Calculated properties

Q: What does HSE06 give for the (010) surface plane of TiNiCu2 (P21/m) (7.5 Å film)?
A: The work function φ is 3.92 eV.

Task: estimate the HSE06 result for the (110) surface plane of TaNbSi (Fmmm) (4.4 Å film).
Answer: calculated electronic band gap 0.00 eV

Task: estimate the LDA result for the neutral N(i) defect in PtAgBi2O6 (R3) (30-atom cell, from the pure elements) (remark: doubtful: it includes the strain energy of another functional's geometry).
Answer: formation energy 1.20 eV

Task: estimate the r²SCAN result for the (010) surface plane of CaAuInGa (Cmc21) (15.8 Å film).
Answer: specific surface energy 0.70 J m-2

Q: What does HSE06 give for the neutral O(i) defect in ScPd14Ag (P4/mmm) (32-atom cell)?
A: The mean density of states in a window of roughly ±0.4 eV centred on EF is 0.720 states/eV per atom.

Q: What does MACE-MPA-0 (machine-learned potential) give for Y2ScGa6 (P6/mmm) (remark: doubtful: the cell is unstable against strain in DFT)?
A: The Hill shear modulus is 40.84 GPa, the VRH Young's modulus is 101.9 GPa, the elastic stiffness constant C11 is 173.4 GPa, the elastic stiffness constant C12 is 39.17 GPa, the elastic stiffness constant C13 is 59.88 GPa and the elastic stiffness constant C33 is 55.03 GPa.

Task: estimate the HISS result for the Te(Se) defect (site 1 of 2) in La6SnP2Se3 (P-1) (1 in 9).
Answer: mean density of states in a window of roughly ±0.4 eV centred on EF 0.283 states/eV per atom

Task: estimate the r2SCAN+D3(BJ) result for the Bi(Sn) defect (next to 3 S and 3 Se) in NbSn4S8Se2 (P-3m1) (1 in 16).
Answer: energy of substitution 1.40 eV

Q: What does MS1 give for the neutral V(K) defect (site 2 of 2) in K4Ag2SbBi (Amm2) (32-atom cell) (remark: doubtful)?
A: The total spin moment per cell is 0.497 Bohr magnetons and the maximum spin magnetic moment on a single atom is 0.071 Bohr magnetons.

Q: What does MVS give for a neutral Pd-on-In antisite in CrPd6In (P4/mmm) (32-atom cell)?
A: The mean density of states in a window of roughly ±0.4 eV centred on EF is 0.998 states/eV per atom, the total spin moment per cell is 0.000 Bohr magnetons and the maximum spin magnetic moment on a single atom is 3.524 Bohr magnetons.

Task: estimate the r2SCAN+rVV10 result for the Ni(Ge) defect in Sc3GeTe2 (C2/c) (1 in 6).
Answer: mean density of states in a window of roughly ±0.4 eV centred on EF 0.383 states/eV per atom

Task: estimate the r²SCAN result for MgZr2ScRu2 (I4mm).
Answer: mass density 6.677 g/cm^3, mean nearest-neighbour (NN) spacing 2.833 angstrom, unit-cell edge length a 4.636 angstrom, lattice parameter c 21.00 angstrom, average distance d_avg from Sc to the 4 nearest atoms 2.813 angstrom and average distance d_avg from Zr to the 4 nearest atoms 2.784 angstrom

Q: What does LDA give for the (110) surface plane of NiAlP (F-43m) (15.4 Å film)?
A: The calculated electronic band gap is 0.00 eV.

Q: What does N12 give for ordered GaAs0.375Sb0.625 (P1)?
A: The mean density of states in a window of roughly ±0.4 eV centred on EF is 0.050 states/eV per atom.

Q: What does r²SCAN give for Sn substituting for V (7-fold site) in V5S4 (I4/m) (1 in 15)?
A: The unit-cell edge length a is 9.008 angstrom, the lattice parameter c is 3.246 angstrom, the ⟨d⟩ from the doped site to its 7 NNs is 2.657 angstrom and the volumetric strain based on volume per atom is 4.250 %.

Q: What does r²SCAN give for the neutral Cu(Y) defect in YCuSi (P-6m2) (36-atom cell, from the pure elements)?
A: The formation energy is 4.24 eV.